Computed values

[PBE] FeKSe₂ (C2/c) (remark: not the ground state): calculated electronic band gap = 0.00 eV
[PET-MAD-S 1.6 (machine-learned potential)] NbWMoSi6 (Fmm2): formation energy = -0.40 eV atom⁻¹
[HSE06@PBE] InAl3O6 (R-3): calculated electronic band gap = 5.43 eV
[PBEsol] AlTi₂Mo (Fm3̄m): formation energy = -0.32 eV atom⁻¹
[SevenNet-l3i5 (machine-learned potential)] LaCsP₂O₇ (P4/mmm) (remark: without LO-TO splitting): highest-frequency Γ mode without LO–TO splitting = 1140 cm⁻¹
[PBEsol] Nb₃TaN₄ (R3̄m), at p = 4.5 GPa: volume change = -1.286 %
[rev-vdW-DF2] Si2CGe (P-4m2): volume per atom = 15.4 Å³ per atom
[PET-OMat-S (machine-learned potential)] Sn₂Co₃Ag₃ (Pm): volume per atom = 16.2 Å³ per atom
[PBEsol] Cd2Zn8S8TeSe (Pm), -0.75% uniaxial strain along [100]: volume per atom = 21.4 Å³ per atom
[CHGNet 0.3.0 (machine-learned potential)] Cu3Au-type ZnPt₃: shear modulus (VRH average) = 28.75 GPa, Young's modulus (Voigt–Reuss–Hill average) = 82.47 GPa, elastic stiffness c11 = 237.0 GPa, elastic stiffness c12 = 194.5 GPa, elastic stiffness c44 = 35.20 GPa, νH = 0.434
[r2SCAN+D3(BJ)] W₂SSe₃ (C2/m), +3% (100) biaxial strain: volume per atom = 20.9 Å³ per atom
[PBE+D3(BJ)] AsSbSTe2 (R3m), at 1 GPa: volume per atom = 25.9 Å³ per atom